Computed values

crystal, space group, method, remark, result
EuICl, Pmmn, r²SCAN+rVV10, the magnetic order is undecided, maximum local magnetic moment 6.88 Bohr magnetons; magnetisation μ0M 0.69 T; energy change from FM to the most stable non-FM ordering 0.0 meV per magnetic atom
titanium difluoride (TiF2), Pnma, r²SCAN, -, maximum local magnetic moment 1.35 Bohr magnetons; magnetisation μ0M 0.00 T; energy change from FM to the most stable non-FM ordering -12 meV per magnetic atom
TaAu4Al, Cmmm, r²SCAN, the magnetic order is undecided, maximum local magnetic moment 0.33 Bohr magnetons; magnetisation μ0M 0.00 T; absolute value of the spin polarization at EF 0.00 %; energy change from FM to the most stable non-FM ordering -3.8 meV per magnetic atom
manganese molybdate (MnMoO4), R-3, r²SCAN+U+rVV10, -, maximum local magnetic moment 4.17 Bohr magnetons; magnetisation μ0M 0.00 T; energy change from FM to the most stable non-FM ordering -53 meV per magnetic atom
RbGdSi(CN2)4, I-4, r²SCAN+rVV10, the magnetic order is undecided, maximum local magnetic moment 6.90 Bohr magnetons; magnetisation μ0M 0.36 T; energy change from FM to the most stable non-FM ordering 0.0 meV per magnetic atom
Co5GeB2, I4/mcm, r²SCAN, the magnetic order is undecided, maximum local magnetic moment 1.43 Bohr magnetons; magnetisation μ0M 0.00 T; absolute value of the spin polarization at EF 0.00 %; energy change from FM to the most stable non-FM ordering -2 meV per magnetic atom
TiV2N3, C2/m, r²SCAN, -, maximum local magnetic moment 1.38 Bohr magnetons; magnetisation μ0M 0.00 T; absolute value of the spin polarization at EF 0.00 %
Mn9Pt2B8, Immm, r²SCAN, -, maximum local magnetic moment 3.94 Bohr magnetons; magnetisation μ0M 0.42 T; absolute value of the spin polarization at EF 10 %; energy change from FM to the most stable non-FM ordering -25 meV per magnetic atom
CoNi2B3, Cmcm, r²SCAN, -, maximum local magnetic moment 0.40 Bohr magnetons; magnetisation μ0M 0.00 T; absolute value of the spin polarization at EF 0.00 %; energy change from FM to the most stable non-FM ordering -4 meV per magnetic atom
NiRuP, P-62m, r²SCAN, the magnetic order is undecided, maximum local magnetic moment 0.33 Bohr magnetons; magnetisation μ0M 0.00 T; absolute value of the spin polarization at EF 0.00 %; energy change from FM to the most stable non-FM ordering -2 meV per magnetic atom
V3Mn5Si16, Fmmm, r²SCAN, -, maximum local magnetic moment 1.41 Bohr magnetons; magnetisation μ0M 0.08 T; absolute value of the spin polarization at EF 68 %; energy change from FM to the most stable non-FM ordering 8.9 meV per magnetic atom
Bi7RuO8(NO3)8, Cm, r²SCAN+rVV10, -, maximum local magnetic moment 1.67 Bohr magnetons; magnetisation μ0M 0.00 T; energy change from FM to the most stable non-FM ordering -2 meV per magnetic atom
Ni23OsSi8, P4/mmm, r²SCAN, the magnetic order is undecided, maximum local magnetic moment 0.21 Bohr magnetons; magnetisation μ0M 0.11 T; absolute value of the spin polarization at EF 54 %; energy change from FM to the most stable non-FM ordering 1 meV per magnetic atom
LiMnPd14S16, Cm, r²SCAN, -, maximum local magnetic moment 3.72 Bohr magnetons; magnetisation μ0M 0.00 T; energy change from FM to the most stable non-FM ordering -1 meV per magnetic atom
Ba3VO5, I4/mcm, r²SCAN+U, the magnetic order is undecided, maximum local magnetic moment 0.71 Bohr magnetons; magnetisation μ0M 0.00 T; energy change from FM to the most stable non-FM ordering 0.0 meV per magnetic atom
TiTa3S6, P63/mcm, rev-vdW-DF2, the magnetic order is undecided, maximum local magnetic moment 0.73 Bohr magnetons; magnetisation μ0M 0.07 T; absolute value of the spin polarization at EF 97 %; energy change from FM to the most stable non-FM ordering 3 meV per magnetic atom